DFT results

[r2SCAN on PBEsol geometries] hexagonal Ru [P63/mmc, No. 194], Rh randomly substituted for Ru, N_defects/N_sites = 25.0/100: density of states at the Fermi level = 0.79 states/(eV atom)
[DFT (r2SCAN)] cubic HfN [Fm-3m, No. 225], freestanding (111) thin film (t = 1.69 nm), 13-atomic-layer slab with two Hf-terminated surfaces (remark: magnetic here, unlike the bulk, perhaps spuriously; functionals differ widely on its moments): density of states at the Fermi level = 0.323 states/(eV atom)
[DFT-PBEsol] cubic Cu [Fm-3m, No. 225], Ru randomly substituted for Cu, N_defects/N_sites = 5.8/100: density of states at the Fermi level = 0.38 states/(eV atom)
[DFT-PBEsol] cubic Al3Sc [Pm-3m, No. 221], Nb randomly substituted for Sc, 48% of Sc sites, equivalent to 12.0 per 100 total lattice sites: density of states at the Fermi level = 0.45 states/(eV atom)